inward hopping of H at the Si termination of PtSi(011), axes b < a < c, the most weakly bound atom of an adsorbed layer of 10.1 H atoms/nm² (8 per cell), with the others left on the surface, from its most stable site on the surface to that up to 2.37 Å deep, no tunneling
functional: rev-vdW-DF2 + harmonic transition-state theory
remark: not checked against measurements; metastable, as a structure with two adatoms bonded lies lower
log₁₀ k (T = 200 °C, k in s⁻¹): -1.6
log₁₀ k (T = 300 °C, k in s⁻¹): 0.9
log₁₀ k (T = 400 °C, k in s⁻¹): 2.7

hydroxylated monoclinic HfO2(-111) with terminal and bridging OH densities of 2.3 and 2.3 nm⁻² respectively, band of the C-N stretch of NH bonded to C and Hf (mixed with the bend of CH bonded to two C; one mode per cell) at the reacting site after the step OH* + aniline → NHPh* + H2O, A_cell = 1.3 nm²
functional: r2SCAN+rVV10
remark: the product may have lower forms
weight of the assigned motion in the band: 64 %

α-cristobalite SiO2(101) slab bearing 4.9 single silanols (≡Si-OH) per square nanometer of surface, band of the Si-O stretch of OH bonded to Ru and Si (mixed with the C-C stretch of CH2 bonded to two C; 2 modes per cell) at the reacting site after the step Ru(chd)(CO)3 → Ru(chd)(CO)2* + CO (chd = 1,3-cyclohexadiene), A_cell = 1.6 nm²
functional: rev-vdW-DF2
remark: such values missed their lab check in r2SCAN+rVV10; the product may have lower forms
intensity-weighted average harmonic wavenumber: 860 1/cm

Si2H6* → SiH3SiH2* + H* on Mo(110) precovered with 7.1 F/nm², lateral cell area: 1.12 nm²
functional: rev-vdW-DF2
remark: the layer rearranges into a higher form than its reference, and a lower one may exist
transition-state net Bader charge of the adsorbate: -0.88 e
zero-point energy correction to the forward activation energy: -0.05 eV

tantalum impurity at the CSL Σ3 (112)[1-10] symmetric tilt boundary in face-centred cubic iridium, 0.72 nm² per solute atom
functional: RPBE
remark: only its sign in r2SCAN was checked against measurements
effect of solute on work of separation, per solute atom, Rice-Wang (positive = cohesion-enhancing, negative = embrittling), ground-state solute site on either fracture surface: -0.35 eV

niobium disilicide (space group P6_222, hexagonal), V_Nb migration, host-atom diffusion
functional: optB86b-vdW on r2SCAN geometries
remark: not checked against measurements; an upper bound; activation energies built on it missed their lab check
diffusion barrier along [001]: 4.57 eV
upper-bound activation energy for migration in three dimensions: 4.81 eV

the product complex of the gas-phase ligand exchange BHBr2 + AlH3 → BH2Br + AlH2Br, singlet
functional: PW6B95-D3(BJ)//ωB97X-D3(BJ)
remark: not checked against measurements
ΔH_298 with respect to the isolated reactants: -235.6 kJ/mol

zinc-blende Si0.5Ge0.5 (space group F-43m, cubic), F-O pair (F_i–O_i), an ordered alloy, charge +1, Cs symmetry, local vibrational mode: the 2nd highest of 5, mainly a stretch of Si-F
functional: r2SCAN
KE(defect F)/KE(mode): 0.63
squared amplitude of the normalized mass-weighted eigenvector on a Si atom 1.61 Å from the defect O: 0.35
angular deviation from ⟨110⟩ of the motion of the fluorine atom in the defect: 4 degrees